Calculated properties

1. Cl<sub>3</sub>IPbTl<sub>2</sub> (Cm): PBEsol m<sub>e</sub>* 0.71 m0